Computed values

We ran HSE06 on r²SCAN geometries on an O atom (bonded to 1 In, 1 Ga and 1 Zn; 2.96 Å from the defect) at interstitial H (charge -1; as H on metal; nearest metals Zn at 1.6 Å, Ga at 2.0 Å, Zn at 3.0 Å, Zn at 3.1 Å and In at 3.2 Å) in low-density a-InGaZnO$_{4}$ (ρ = 5.53 g/cm³) (remark: such values missed their lab check; a learned potential made the glass; usually not the lowest form at this charge) and found that its oxygen-17 quadrupolar coupling C_Q is 5.20 MHz.